* rhombohedral Zr3CN (space group R-3, rhombohedral), ε_biax = -1% in the (0001) plane: DFT-LDA density of states within about 0.2 eV of the Fermi level 0.706 states/eV per atom
* monoclinic SnSi2O6 (space group C2, monoclinic), ε_biax = +1.2% in the (010) plane: DFT (PBE) energy relative to the unstrained cell 0.914 meV/atom, mean in-plane stress, positive in tension 1.029 GPa
* monoclinic Si3Ge8C (space group Pm, monoclinic): GFN1-xTB (tight binding) volume 21.3 Å³/atom
* trigonal ordered GaP0.5As0.5 (space group P3m1, trigonal), +4.5% shear, axes [11-20] and [1-100]: GFN1-xTB (tight binding) energy relative to the unstrained cell 5.120 meV/atom, shear stress 1.584 GPa